Computed values

Sr2GaVO6 (space group Fm-3m) | r²SCAN | average net Bader charge per Sr atom: 1.63 e | average net Bader charge per Ga atom: 2.03 e | average net Bader charge per V atom: 2.37 e | average net Bader charge per O atom: -1.28 e
CuSc$_{7}$S$_{5}$ (space group Cmcm) | r²SCAN | average net Bader charge per Cu atom: -2.29 e | average net Bader charge per Sc atom: 1.50 e | average net Bader charge per S atom: -1.65 e
Pd3SnO6 (space group Cmmm) | r²SCAN | average net Bader charge per Pd atom: 1.16 e | average net Bader charge per Sn atom: 2.43 e | average net Bader charge per O atom: -0.98 e
C$_{9}$H$_{14}$CuF$_{3}$O$_{3}$S (space group P$\bar{1}$) | r²SCAN+rVV10 | average net Bader charge per Cu atom: 0.80 e | average net Bader charge per H atom: 0.01 e | average net Bader charge per C atom: 0.19 e | average net Bader charge per O atom: -1.38 e | average net Bader charge per S atom: 3.45 e | average net Bader charge per F atom: -0.67 e
KCmSiS4 (space group P21) | r²SCAN+rVV10 | average net Bader charge per K atom: 0.85 e | Bader partial charge averaged over Cm sites: 1.89 e | average net Bader charge per Si atom: 2.71 e | average net Bader charge per S atom: -1.36 e
C16H22Cl6F2N2Sn (space group P-1) | r²SCAN+rVV10 | average net Bader charge per N atom: -1.08 e | average net Bader charge per H atom: 0.15 e | average net Bader charge per Sn atom: 2.14 e | average net Bader charge per C atom: 0.11 e | average net Bader charge per Cl atom: -0.63 e | average net Bader charge per F atom: -0.69 e
C$_{2}$H$_{2}$N$_{4}$O$_{2}$ (space group P2$_{1}$/c) | r²SCAN+rVV10 | average net Bader charge per C atom: 1.29 e | average net Bader charge per H atom: 0.37 e | average net Bader charge per O atom: -0.48 e | average net Bader charge per N atom: -0.59 e
Sr$_{3}$Pt$_{3}$Al$_{2}$ (space group Pnma) | r²SCAN | average net Bader charge per Sr atom: 1.35 e | average net Bader charge per Pt atom: -2.41 e | average net Bader charge per Al atom: 1.58 e
La$_{3}$Ni$_{2}$As$_{2}$N$_{3}$ (space group I4/mmm) | r²SCAN | average net Bader charge per La atom: 1.76 e | average net Bader charge per Ni atom: -0.02 e | average net Bader charge per As atom: -0.05 e | average net Bader charge per N atom: -1.71 e
AgAu$_{5}$Zn$_{3}$ (space group P6$_{3}$/mcm) | r²SCAN | average net Bader charge per Ag atom: 0.10 e | average net Bader charge per Au atom: -0.41 e | average net Bader charge per Zn atom: 0.64 e
ZrPdAl (space group P6$_{3}$/mmc) | r²SCAN | average net Bader charge per Zr atom: 1.22 e | average net Bader charge per Pd atom: -2.05 e | average net Bader charge per Al atom: 0.83 e
SrIr$_{2}$Si$_{2}$ (space group Fddd) | r²SCAN | average net Bader charge per Sr atom: 1.45 e | average net Bader charge per Ir atom: -1.93 e | average net Bader charge per Si atom: 1.20 e